DFT results

| formula | space group | theory | result |
|---|---|---|---|
| tetragonal spinel CuCr2O4 | - | r²SCAN+U | phonon mean free path at 50% cumulative lattice thermal conductivity at room temperature (BTE, r2SCAN+U) 23.5 nm; four-phonon scattering fraction for heat-carrying modes at room temperature from the Boltzmann transport equation with r2SCAN+U 8.5 % |
| M-type GdTaO4 | - | Meep, on r²SCAN with the gap of HSE06 | WGP extinction ratio at λ = 365 nm 0.0 dB; transmittance of the wire-grid polarizer at 365 nm 96 % |
| ScAsTe | P4/nmm, no. 129 | r²SCAN+rVV10 | shear modulus μ 41 GPa; modulus of elasticity 105 GPa |
| YTh3 | C2/m, no. 12 | DFT (r2SCAN) | incompressibility 50 GPa |
| La4Ge2I3 | P-3m1, no. 164 | linear response in r²SCAN | e-ph coupling parameter λ from the r²SCAN meta-GGA 0.27 |
| rock-salt SrSe | Fm-3m, no. 225 | r²SCAN+rVV10 | net magnetic moment μ 0.00 μB per atom |
| Y4Al2O | I4/mmm | phonons alone in PBEsol, at 300 K | electron mean free path λ (300 K) 4.2 nm |
| HfCuGe2 | P4/nmm, no. 129 | the Boltzmann equation for a metal (on r²SCAN's electron-phonon coupling, with PBEsol's spin-orbit correction) | electron mean free path λ at room temperature (r2SCAN, with any SOC correction) 7.0 nm; phonon-limited electrical resistivity at room temperature 22.03 uOhm cm; electrical resistivity of a square nanowire 8 nm wide at room temperature (r2SCAN, with any SOC correction) 34.3 uOhm cm; electron Drude lifetime τD at room temperature from r2SCAN, with spin–orbit correction if any 9.6 fs; maximum-to-minimum directional resistivity ratio from r2SCAN with any spin-orbit coupling correction 2.04; phonon-limited resistivity at room temperature along the most conductive direction (r2SCAN, with any spin-orbit correction) 18.29 uOhm cm |